Computed values

SrMo6PS7 (space group P1), intermediate pair; PBEsol (remark: doubtful: the cells may differ in a second way, such as a distortion that only some of them made, so their differences needn't come from the stated change); average DOS within approximately ±0.4 eV of the Fermi level 0.491 states/eV per atom
TiAgAl2 (space group I-4m2); r2SCAN; average DOS within approximately ±0.4 eV of the Fermi level 0.748 states/eV per atom
Mg7Sb (space group P-6m2), point defect Ag_{Mg} (site 2 of 3), 1 out of 42; rSCAN (remark: doubtful); average DOS within approximately ±0.4 eV of the Fermi level 0.355 states/eV per atom
NaBa3Ta2O9 (space group P-3m1); SCAN; average DOS within approximately ±0.4 eV of the Fermi level 0.645 states/eV per atom
Zr8Ni3Au (space group C222), point defect Cu_{Ni} (site 1 of 3), 1 out of 9; HSE06; average DOS within approximately ±0.4 eV of the Fermi level 0.838 states/eV per atom
TiCu3Zn4 (space group P4/mmm), point defect Au_{Cu} (site 2 of 3), 1 out of 12; r2SCAN; average DOS within approximately ±0.4 eV of the Fermi level 0.467 states/eV per atom
Sc2HfN2 (space group R-3m); AM05; average DOS within approximately ±0.4 eV of the Fermi level 0.564 states/eV per atom
Co3Sn2S2 (space group R-3m), neutral point defect V_{S}, 28-atom supercell; r2SCAN; average DOS within approximately ±0.4 eV of the Fermi level 0.406 states/eV per atom; near-E_F spin polarization 18.21 %; total magnetic moment per cell 8.016 μ_B; highest spin magnetic moment among all atomic sites 1.601 μ_B
Y3TiGa12 (space group P4/mmm), neutral point defect V_{Ga} (site 2 of 5), 32-atom supercell; r2SCAN+D3(BJ); average DOS within approximately ±0.4 eV of the Fermi level 0.357 states/eV per atom
Ba2Ti2Fe2As4O (space group Fmmm), point defect S_{As} (next to 4 Ti), 1 out of 12; PBEsol; average DOS within approximately ±0.4 eV of the Fermi level 0.658 states/eV per atom
ordered Sn0.4Ge0.6 (space group C2/m); HSE06; average DOS within approximately ±0.4 eV of the Fermi level 0.049 states/eV per atom
NbVNi (space group Amm2); HSE06; average DOS within approximately ±0.4 eV of the Fermi level 0.723 states/eV per atom
Co7Ni2 (space group P-31m), neutral Co vacancy (next to 6 Co and 6 Ni), 27-atom cell; r2SCAN+rVV10; average DOS within approximately ±0.4 eV of the Fermi level 0.978 states/eV per atom; near-E_F spin polarization -69.14 %; total magnetic moment per cell 40.96 μ_B; highest spin magnetic moment among all atomic sites 1.993 μ_B
Na2MnSnO4 (space group P2/m), point defect Fe_{Mn}, 1 out of 4; PBEsol; average DOS within approximately ±0.4 eV of the Fermi level 0.214 states/eV per atom; near-E_F spin polarization 13.94 %; total magnetic moment per cell 19.02 μ_B; highest spin magnetic moment among all atomic sites 4.253 μ_B
Ag2CuSnSe4 (space group I-4); vdW-DF2; average DOS within approximately ±0.4 eV of the Fermi level 0.544 states/eV per atom
TaGe (space group P213), Sn substituting for Ge, 1 in 16; HSE12s; average DOS within approximately ±0.4 eV of the Fermi level 0.276 states/eV per atom
Y4Ge2N (space group I4/mmm); PBEsol; average DOS within approximately ±0.4 eV of the Fermi level 0.603 states/eV per atom
PdAu2In (space group P4/mmm); r2SCAN+SOC; average DOS within approximately ±0.4 eV of the Fermi level 0.392 states/eV per atom
SrCu2O3 (space group Cmmm), point defect Ce_{Sr}, 1 out of 6; HSE06; average DOS within approximately ±0.4 eV of the Fermi level 0.271 states/eV per atom
CoPdO3 (space group R-3), neutral point defect V_{Pd}, 40-atom supercell; PBEsol; average DOS within approximately ±0.4 eV of the Fermi level 0.616 states/eV per atom
Ba2Ti2O5 (space group P4/mmm); HSE03; average DOS within approximately ±0.4 eV of the Fermi level 0.309 states/eV per atom
ZrCu9Zn2 (space group C2/m), neutral point defect Zr_{Zn}, 36-atom supercell; LDA; average DOS within approximately ±0.4 eV of the Fermi level 0.468 states/eV per atom
Fe6Co2Pd3Ni (space group P4mm), point defect Cu_{Co} (site 2 of 2), x_Cu = 12.5%; PBEsol; average DOS within approximately ±0.4 eV of the Fermi level 0.830 states/eV per atom; near-E_F spin polarization -54.93 %; total magnetic moment per cell 85.1 μ_B; highest spin magnetic moment among all atomic sites 2.946 μ_B
Rh3Zn (space group I4/mmm), neutral point defect V_{Zn}, 32-atom supercell; r2SCAN+D3(BJ)-ATM; average DOS within approximately ±0.4 eV of the Fermi level 0.888 states/eV per atom